Computed values

1. Al$_5$In$_2$As$_7$ [I$\bar{4}$m2], neutral point defect V$_{\mathrm{As}}$ (site 2 of 4), 28-atom cell: DFT-PBEsol average outward breathing displacement of the defect's nearest neighbours -0.178 Å, greatest distance moved by any host atom 1.133 Å
2. GeCSi$_4$ [P$\bar{1}$]: DFT-PBEsol CBM effective mass 0.27 m_0
3. ferroelectric orthorhombic hafnium(IV) oxide(100) surface, 7.8 Å film: HSE06@PBE calculated band-gap energy 5.94 eV; vs lab value: bulk HfO2 (phase not stated): band gap = 5.5 eV
4. TaMoS4 [P-6m2]: PBE+D3(BJ) average DOS within approximately ±0.4 eV of the Fermi level 0.327 states/eV per atom, shear modulus (VRH average) 36.39 GPa, E$_{VRH}$ 90.89 GPa, elastic stiffness c11 211.9 GPa, elastic stiffness c12 62.08 GPa, elastic stiffness c13 8.52 GPa
5. tin(II) oxide [Pnma], 2D sheet, 3 layers: rVV10 IP 5.15 eV; vs lab value: SnO (P4/nmm): ionisation energy = 4.65 eV (film, p-type, measured in air, photoelectron spectroscopy in air)
6. Co$_3$Ti$_3$SiGe$_2$ [P$\bar{6}$]: revPBE calculated band-gap energy 0.00 eV
7. Zr2Rh2BiSb [R3m], (11-20) surface, 9.0 Å film: PET-MAD-S 1.6 (machine-learned potential) surface formation energy 1.59 J/m^2
8. Ni$_3$CoSi$_8$ [C2/m], point defect Zn$_{\mathrm{Ni}}$ (site 2 of 2), 1 in 9: rSCAN (remark: doubtful: it includes the strain energy of another functional's geometry) substitution energy 3.43 eV
9. Zr3Ga2 [P4/mbm], (100) surface, 14.5 Å film: DFT-r2SCAN (remark: doubtful: it includes the strain energy of another functional's geometry) surface formation energy 2.14 J/m^2
10. W$_2$Nb$_2$S$_5$Te$_2$Se [Pm]: r2SCAN+D3(BJ) density 6.875 g/cm3, average distance from each atom to its closest neighbor 2.492 Å, length of lattice vector a 5.770 Å, lattice parameter b 3.300 Å, unit-cell parameter c 13.30 Å, interaxial angle β in the conventional cell 90.98 deg
11. NiFeB(010) surface [Ima2], 5.0 Å film: DFT-PBEsol average DOS within approximately ±0.2 eV of the Fermi level 0.896 states/eV per atom, spin polarization ratio near the Fermi energy -53.08 %, max. atomic spin moment m$_s$ 2.608 μ_B
12. Bi$_3$SbTe$_6$ [Cm]: PBE+D3(BJ) length of lattice vector a 20.28 Å, lattice parameter b 4.356 Å, unit-cell parameter c 7.553 Å, density 7.596 g/cm3, average distance from each atom to its closest neighbor 3.069 Å, interaxial angle β in the conventional cell 97.09 deg